Computed values

Task: estimate the r²SCAN+rVV10 result for Ag8Cd4Ge3IrTe12Se4 (Cm, #8).
Answer: density 6.22 g/cm³, energy above competing phases 113 meV/atom, cohesive energy 2.99 eV/atom and states at Fermi level 0.19 per eV per atom

Q: What does r²SCAN+rVV10 give for Mg3In2Se6 (R-3m, #166)?
A: The density is 4.77 g/cm³, the energy above competing phases is 14 meV/atom and the cohesive energy is 3.56 eV/atom.

Q: What does r2SCAN give for Mn13Fe2 (P-1, #2)?
A: The density is 6.48 g/cm³, the energy above competing phases is 40 meV/atom, the cohesive energy is 3.38 eV/atom and the states at Fermi level is 0.56 per eV per atom.

Q: What does r²SCAN+U give for Cu32Cd15CoO64 (P1, #1)?
A: The density is 6.72 g/cm³ and the energy above competing phases is 12 meV/atom.

Q: What does r2SCAN give for Ruddlesden–Popper Sr3Ti2O7 (I4/mmm)?
A: The density is 5.05 g/cm³, the energy above competing phases is -2 meV/atom and the cohesive energy is 6.28 eV/atom.

Task: estimate the r2SCAN result for GdCoIn5 (P4/mmm, #123).
Answer: density 8.45 g/cm³, energy above competing phases 2 meV/atom, cohesive energy 3.27 eV/atom and states at Fermi level 0.33 per eV per atom

Task: estimate the r²SCAN+rVV10 result for Ba3P6O6N8 (P-3, #147).
Answer: density 4.50 g/cm³, energy above competing phases -78 meV/atom and cohesive energy 5.49 eV/atom

Task: estimate the r2SCAN result for LaHf4N6 (C2/m, #12).
Answer: density 10.31 g/cm³, energy above competing phases 262 meV/atom, cohesive energy 6.94 eV/atom and states at Fermi level 0.18 per eV per atom

Q: What does r2SCAN give for Co2Al (P-3m1, #164)?
A: The density is 7.00 g/cm³, the energy above competing phases is 36 meV/atom, the cohesive energy is 4.67 eV/atom and the states at Fermi level is 0.43 per eV per atom.

Task: estimate the r²SCAN+rVV10 result for RaAg2GeS4 (I-42m, #121).
Answer: density 5.57 g/cm³, energy above competing phases -26 meV/atom and cohesive energy 3.95 eV/atom

Task: estimate the r²SCAN+rVV10 result for SrSnGeO5 (C2/c, #15).
Answer: density 5.57 g/cm³, energy above competing phases -24 meV/atom and cohesive energy 5.33 eV/atom

Q: What does r²SCAN+rVV10 give for quaternary Heusler MnCoNiSn?
A: The density is 8.89 g/cm³, the energy above competing phases is -15 meV/atom, the cohesive energy is 4.45 eV/atom and the states at Fermi level is 0.24 per eV per atom.

Task: estimate the r²SCAN+U result for BiMg3V16O36 (P1, #1).
Answer: density 4.22 g/cm³ and energy above competing phases 72 meV/atom

Task: estimate the r2SCAN result for HfTa2N4 (Cmcm, #63).
Answer: density 12.76 g/cm³, energy above competing phases 59 meV/atom, cohesive energy 7.36 eV/atom and states at Fermi level 0.36 per eV per atom

Task: estimate the r2SCAN result for Ga12Si36C36AsN11 (Cm, #8).
Answer: density 4.06 g/cm³, energy above competing phases 91 meV/atom and cohesive energy 5.88 eV/atom

Task: estimate the r2SCAN result for Pd2Au (I4/mmm).
Answer: density 14.39 g/cm³, energy above competing phases 23 meV/atom, cohesive energy 3.93 eV/atom and states at Fermi level 1.20 per eV per atom